DFT results

a free-standing (001) film of 6 cation layers cut from tetragonal (P42/nmc) ZrO2, indexed on a 3.6 × 3.6 × 5.2 Å cell, with 1 × (O replaced by 2 F) on each face per 26 Å² cell
functional: r2SCAN on r2SCAN+rVV10 geometries
remark: not checked against measurements; the film left that phase as it relaxed, and what it became depends on the search; the bare film is only metastable
total-energy change per oxygen atom of the bare film replaced by 2 F, with uptake of HF and release of H2O (exothermic if negative): -2.728 eV